Within r2SCAN meta-GGA, indium beta-alumina (Al11InO17) is found to have a mean on site force constant (In) of 26 N/m, a mean on site force constant (Al) of 380 N/m and a mean on site force constant (O) of 297 N/m.

WOBr4 in I4 was studied in r2SCAN+rVV10, where its mean on site force constant (W) equals 445 N/m, its mean on site force constant (O) equals 291 N/m and its mean on site force constant (Br) equals 91 N/m.

Within r2SCAN meta-GGA, Ca2CdP2 in Cmc21 is found to have a mean on site force constant (Ca) of 74 N/m, a mean on site force constant (Cd) of 97 N/m and a mean on site force constant (P) of 105 N/m.

Within r2SCAN+U, MoO6Sr4 in C2/c is found to have a mean on site force constant (Sr) of 126 N/m, a mean on site force constant (Mo) of 430 N/m and a mean on site force constant (O) of 135 N/m.

Within r2SCAN meta-GGA, rocksalt HoSe in Fm-3m is found to have a mean on site force constant (Ho) of 88 N/m and a mean on site force constant (Se) of 133 N/m.

Within r2SCAN meta-GGA, LaO12P2STa in Cc is found to have a mean on site force constant (La) of 234 N/m, a mean on site force constant (Ta) of 572 N/m, a mean on site force constant (P) of 1005 N/m, a mean on site force constant (S) of 1248 N/m and a mean on site force constant (O) of 358 N/m.

Within r2SCAN meta-GGA, CsNdP4O12 in P21 is found to have a mean on site force constant (Cs) of 26 N/m, a mean on site force constant (Nd) of 219 N/m, a mean on site force constant (P) of 1041 N/m and a mean on site force constant (O) of 387 N/m.

MnO7TeV2 in P-1 was studied in r2SCAN+U, where its mean on site force constant (Mn) equals 142 N/m, its mean on site force constant (V) equals 499 N/m, its mean on site force constant (Te) equals 424 N/m and its mean on site force constant (O) equals 227 N/m.

AlSSi in R-3m was studied in r2SCAN+rVV10, where its mean on site force constant (Al) equals 166 N/m, its mean on site force constant (Si) equals 240 N/m and its mean on site force constant (S) equals 136 N/m.

BiLaO2Te in I4mm was studied in r2SCAN meta-GGA, where its mean on site force constant (La) equals 166 N/m, its mean on site force constant (Bi) equals 125 N/m, its mean on site force constant (O) equals 119 N/m and its mean on site force constant (Te) equals 60 N/m.

Within r2SCAN meta-GGA, PbGa2O4 in Ama2 is found to have a mean on site force constant (Pb) of 119 N/m, a mean on site force constant (Ga) of 373 N/m and a mean on site force constant (O) of 229 N/m.

Within r2SCAN+rVV10, AlInSe2Te2Zn in P1 is found to have a mean on site force constant (Zn) of 86 N/m, a mean on site force constant (In) of 130 N/m, a mean on site force constant (Al) of 151 N/m, a mean on site force constant (Te) of 115 N/m and a mean on site force constant (Se) of 120 N/m.